When SnSiGe2 [R3m] is calculated with PET-OMAD-S (machine-learned potential), the volume is 24.7 Å³/atom. We ran DFT-LDA on AlInScN3 [C2/m] (-3.6% biaxial strain in (100), no Poisson relaxation) (remark: doubtful) and found that its mean electron mass is 0.86 m_e. When a sheet of Hf3SnS8 is calculated with HSE06 hybrid DFT, the ionization energy is 7.07 eV. We ran GGA-PBE on Co3Bi2S2 [C2/m] and found that its volume is 18.4 Å³/atom. When HgCd5Se6 [Cm] (-2.4% uniaxial strain parallel to [100]) is calculated with GGA-PBE, the theoretical band gap is 0.33 eV. We ran DFT-LDA on ordered GaTe0.25Se0.75 [P3m1] and found that its energy of formation is -0.47 eV/atom. When ordered Hf0.25Zr0.5Ti0.25O2 [C222] is calculated with MACE-MPA-0 (machine-learned potential), the volume is 14.0 Å³/atom. When ordered Ga0.75Al0.25P0.75As0.25 [R3m] (-3% equibiaxial strain in (11-20)) is calculated with GGA-PBEsol, the strain normal to the (11-20) plane is 1.974 %. We ran PET-OMat-S (machine-learned potential) on Hf2CN [C2/m] (R-3m ordered phase) and found that its volume is 12.1 Å³/atom. When lonsdaleite (C) [P63/mmc] (-1.5% biaxial strain in the (10-10) plane) is calculated with GGA-PBE, the energy relative to the unstrained cell is 10.74 meV/atom and the mean in-plane stress, positive in tension is -20.02 GPa. We ran rSCAN on Zn6SSe5 [Cm] and found that its mean electron mass is 0.14 m_e. We ran GGA-PBEsol on ordered Zr0.8Ti0.2N [R-3m] and found that its energy of formation is -1.94 eV/atom.